Formula	Space group	System	Functional	Remark	Result
OH- and H-passivated Ge(100)-2×1 (one of each per dimer, OH lining one side of the row and H the other)	-	Cl atom (no bond to the surface; accepting an H bond from O) of reacted Cl2 (split into Cl (on Ge) and Cl (with no bond to the surface)), coverage 0.78 per nm²	r2SCAN on r2SCAN+rVV10 geometries	other products may be lower	ground-state QTAIM charge of Cl -0.70 e; Bader charge on Cl in the core-hole state, including the charge of the hole -0.01 e; gain in QTAIM electron population of the adsorbate due to the core hole (exaggerates the charge transfer) 0.29
SnO₂(110) (rutile, clean surface)	-	Cl atom (bonded to Sn of the surface) of reacted SiMe3Cl (split into C3H9Si (on O) and Cl (on Sn)), coverage 0.78 per nm²	r2SCAN on r2SCAN+rVV10 geometries	other products may be lower	ground-state QTAIM charge of Cl -0.60 e; Bader charge on Cl in the core-hole state, including the charge of the hole 0.09 e; gain in QTAIM electron population of the adsorbate due to the core hole (exaggerates the charge transfer) 0.28
W(110), with half a layer of O in threefold hollows (2×1)	-	Cl atom (bonded to 3 W of the surface) of reacted MoO2Cl2 (split into ClMoO2 (on W) and Cl (on W)), coverage 0.88 per nm²	r2SCAN on r2SCAN+rVV10 geometries	other products may be lower	ground-state QTAIM charge of Cl -0.53 e; Bader charge on Cl in the core-hole state, including the charge of the hole -0.03 e; gain in QTAIM electron population of the adsorbate due to the core hole (exaggerates the charge transfer) 0.58
TaN	P6̄m2	diffusion of interstitial chlorine, at rest Cl takes a site of N and pushes that atom out, at the highest saddle for diffusion along [001], Cl next to 3 N and 6 Ta	r2SCAN	-	q_Bader(Cl) -0.96 e; Cl Bader volume 11.1 Å³
bare m-HfO₂(001) surface	-	Cl atom (bonded to 2 Hf of the surface; Cl-surface Hf 2.51 to 2.79 Å) of reacted Si2Cl6 (split into Cl4Si2 (on O) and 2 × Cl (on Hf)), coverage 0.95 per nm²	r2SCAN on r2SCAN+rVV10 geometries	the surface is metastable, as it has a lower form; other products may be lower	ground-state QTAIM charge of Cl -0.70 e; Bader charge on Cl in the core-hole state, including the charge of the hole 0.02 e; gain in QTAIM electron population of the adsorbate due to the core hole (exaggerates the charge transfer) 0.19
clean (0001) surface of β-Si₃N₄	-	Cl atom (in Cl2Si; bonded to Si, and to Si of the surface) of the adsorbed product of the step SiCl3* → SiCl2* + Cl* (earlier: Si2Cl6 dissociates at its bond to SiCl3; SiCl3 = trichlorosilyl), coverage 0.67 per nm²	r2SCAN on r2SCAN+rVV10 geometries	the surface is metastable, as it has a lower form; the product may have lower forms	ground-state QTAIM charge of Cl -0.74 e; Bader charge on Cl in the core-hole state, including the charge of the hole -0.05 e; gain in QTAIM electron population of the adsorbate due to the core hole (exaggerates the charge transfer) 0.24
hydroxylated bixbyite In2O3(111), with 3.4 bridging OH per nm²	-	Cl atom (in Cl3Hf; bonded to Hf, and to In of the surface) of reacted HfCl4 (split into Cl3Hf (on In and O) and Cl (on In)), coverage 0.56 per nm²	r2SCAN on r2SCAN+rVV10 geometries	other products may be lower	ground-state QTAIM charge of Cl -0.66 e; Bader charge on Cl in the core-hole state, including the charge of the hole 0.04 e; gain in QTAIM electron population of the adsorbate due to the core hole (exaggerates the charge transfer) 0.25
bare Cu(100)	-	Cl atom (bonded to Hf, and to Cu of the surface; one of 4 alike) of intact adsorbed HfCl4, coverage 0.99 per nm²	r2SCAN on r2SCAN+rVV10 geometries	-	ground-state QTAIM charge of Cl -0.64 e; Bader charge on Cl in the core-hole state, including the charge of the hole -0.03 e; gain in QTAIM electron population of the adsorbate due to the core hole (exaggerates the charge transfer) 0.60
fluorinated wurtzite ZnO(101̄0) (F coverage 11.9 nm⁻²)	-	Cl atom (in Cl3Zr; bonded to Zr) of reacted ZrCl4 (split into Cl3F2Zr (with F2 from the slab, on O and Zn) and Cl (on Zn)), coverage 0.75 per nm²	r2SCAN on r2SCAN+rVV10 geometries	the surface is metastable, as it has a lower form; other products may be lower	ground-state QTAIM charge of Cl -0.58 e; Bader charge on Cl in the core-hole state, including the charge of the hole 0.11 e; gain in QTAIM electron population of the adsorbate due to the core hole (exaggerates the charge transfer) 0.30
clean NiAl(110) surface	-	Cl atom (bonded to W, and to Al of the surface; Cl-W 2.47 Å, Cl-surface Al 2.34 Å; one of 2 alike) of intact adsorbed WCl6, coverage 1.08 per nm²	r2SCAN on r2SCAN+rVV10 geometries	partly dissociated, with a bond stretched by over 18%; may be in another magnetic state; at best metastable, as a reacted form is lower	ground-state QTAIM charge of Cl -0.66 e; Bader charge on Cl in the core-hole state, including the charge of the hole -0.08 e; gain in QTAIM electron population of the adsorbate due to the core hole (exaggerates the charge transfer) 0.68
OH- and H-passivated Si(100)-2×1 (one of each per dimer, OH lining one side of the row and H the other)	-	Cl atom (bonded to Sn; Cl-Sn 2.34 Å) of intact adsorbed SnCl4, coverage 0.85 per nm²	r2SCAN on r2SCAN+rVV10 geometries	the surface is metastable, as it has a lower form; at best metastable, as a reacted form is lower; less sure, as electrons probably drifted into a level that the hole pulls down	Bader charge on Cl in the core-hole state, including the charge of the hole 0.11 e; gain in QTAIM electron population of the adsorbate due to the core hole (exaggerates the charge transfer) 0.28
Ru(0001) (clean surface)	-	Cl atom (bonded to Si) of intact adsorbed SiMeCl3, coverage 0.99 per nm²	r2SCAN on r2SCAN+rVV10 geometries	at best metastable, as a reacted form is lower	ground-state QTAIM charge of Cl -0.74 e
additional Cl atom in a-W₃₆Si₁₄N₅₀	-	in one cell, at the highest saddle of the easiest endless path, with nearby atoms N 2.33, W 2.34, N 2.48, W 2.77, W 2.88 Å away	r2SCAN	a learned potential made the glass	partial charge on chlorine from Bader analysis -0.56 e; partial atomic volume Ω_Cl (rough estimate) 18.9 Å³; largest shift in a host atom's position (one nitrogen atom) 1.45 Å
TiAlN₂	I4₁/amd	chlorine trapped by the titanium vacancy, Cl next to 6 N and 3 Ti and 1 Al, one Al atom moved from its own site to a site of Ti	r2SCAN	-	q_Bader(Cl) -0.56 e; Cl Bader volume 13.6 Å³
ZrSi₂	Cmcm	chlorine interstitial defect, another low site, Cl takes a site of Si and pushes that atom out, Cl next to 2 Zr and 7 Si, host Si displaced off the lattice sites, 0.58 Å from the nearest ideal Si site	r2SCAN	-	q_Bader(Cl) -0.80 e; Cl Bader volume 17.6 Å³
OH-terminated anatase TiO₂(001) (4.7 terminal OH nm⁻²)	-	Cl atom (in Cl3Zr; bonded to Zr; accepting an H bond from O; one of 3 alike) of the adsorbed product of the step O-H* + ZrCl4 → O-ZrCl3* + HCl, coverage 0.78 per nm²	r2SCAN on r2SCAN+rVV10 geometries	the real surface's full reconstruction is left out; the product may have lower forms	ground-state QTAIM charge of Cl -0.66 e; Bader charge on Cl in the core-hole state, including the charge of the hole 0.07 e; gain in QTAIM electron population of the adsorbate due to the core hole (exaggerates the charge transfer) 0.19; spread of initial-state Cl 2p3/2 binding-energy shifts over like sites (maximum minus minimum) 0.60 eV
clean (010) surface of β-Ga₂O₃	-	Cl atom (in AlCl2; bonded to Al, and to Ga of the surface) of reacted AlCl3 (split into AlCl2 (on Ga and O) and Cl (on Ga)), coverage 0.73 per nm²	r2SCAN on r2SCAN+rVV10 geometries	the surface is metastable, as it has a lower form; other products may be lower	ground-state QTAIM charge of Cl -0.71 e; Bader charge on Cl in the core-hole state, including the charge of the hole 0.02 e; gain in QTAIM electron population of the adsorbate due to the core hole (exaggerates the charge transfer) 0.23
(100)-oriented Si₀.₅Ge₀.₅ in the 2×1 dimer reconstruction with one chemisorbed Cl at every dimer atom	-	Cl atom (in Cl2MoO2; bonded to Mo; one of 2 alike) of reacted MoO2Cl2 (turned into Cl3MoO2 (with Cl from the slab, on Si)), coverage 0.82 per nm²	r2SCAN on r2SCAN+rVV10 geometries	one random arrangement of the alloy; other products may be lower; less sure, as electrons probably drifted into a level that the hole pulls down	Bader charge on Cl in the core-hole state, including the charge of the hole 0.10 e; gain in QTAIM electron population of the adsorbate due to the core hole (exaggerates the charge transfer) 0.45
Nb₂N	P3̄1m	diffusion of interstitial chlorine, at rest Cl takes a site of N and pushes that atom out, at the highest saddle for diffusion within the (001) plane, Cl next to 6 Nb and 4 N	r2SCAN	-	q_Bader(Cl) -0.92 e; Cl Bader volume 14.8 Å³
Rh(111) (clean surface)	-	Cl atom (bonded to W; one of 2 alike) of intact adsorbed WCl6, coverage 1.01 per nm²	r2SCAN on r2SCAN+rVV10 geometries	at best metastable, as a reacted form is lower	ground-state QTAIM charge of Cl -0.46 e; spread of initial-state Cl 2p3/2 binding-energy shifts over like sites (maximum minus minimum) 0.05 eV
hydroxylated α-Al2O3(0001), with 15.3 bridging OH per nm²	-	Cl atom (in Cl4W; bonded to W; accepting 2 H bonds from O; one of 4 alike) of the adsorbed product of the step O-H* + WCl5 → O-WCl4* + HCl, coverage 0.73 per nm²	r2SCAN on r2SCAN+rVV10 geometries	the product may have lower forms	ground-state QTAIM charge of Cl -0.56 e; Bader charge on Cl in the core-hole state, including the charge of the hole 0.07 e; gain in QTAIM electron population of the adsorbate due to the core hole (exaggerates the charge transfer) 0.17; spread of initial-state Cl 2p3/2 binding-energy shifts over like sites (maximum minus minimum) 0.19 eV
Ti₂N	P4₂/mnm	chlorine trapped by the titanium vacancy, Cl next to 5 Ti and 4 N	r2SCAN	-	q_Bader(Cl) -0.89 e; Cl Bader volume 17.3 Å³
TaSi₂	P6₂22	chlorine trapped by the tantalum vacancy, Cl next to 5 Si and 1 Ta	r2SCAN	-	q_Bader(Cl) -0.91 e; Cl Bader volume 16.3 Å³
TaB₂	P6/mmm	diffusion of interstitial chlorine, at the highest saddle for diffusion in three dimensions, Cl next to 2 B, host B displaced off the lattice sites	r2SCAN	the real crystal is probably full of vacancies, unlike this ideal one	q_Bader(Cl) -1.29 e; Cl Bader volume 12.8 Å³
bare NiSi (010) substrate (Pnma axes, b < a, c)	-	Cl atom (bonded to Al, and to Si of the surface) of intact adsorbed AlMeCl2, coverage 0.89 per nm²	r2SCAN on r2SCAN+rVV10 geometries	the thin slab distorts; the surface is metastable, as it has a lower form; at best metastable, as a reacted form is lower	ground-state QTAIM charge of Cl -0.81 e; Bader charge on Cl in the core-hole state, including the charge of the hole -0.14 e; gain in QTAIM electron population of the adsorbate due to the core hole (exaggerates the charge transfer) 0.42